4H-silicon carbide (P6_3mc, no. 186), Cd_Si center, polytype 4H, site Si_h, q = -2, carrier scattering excluded, direction-averaged by PBEsol (partly with r2SCAN force constants) + T-matrix and Boltzmann transport (remark: the same calculation in r2SCAN missed its lab check on dopants that give free carriers; the defect's scattering is probably a little low; rough, as it's largely extrapolated to long waves; from a small supercell, whose images affect the defect strongly) → phonon heat conductivity for 1 × 10²¹ defects per cubic centimeter at 300 K 52.2 W m⁻¹ K⁻¹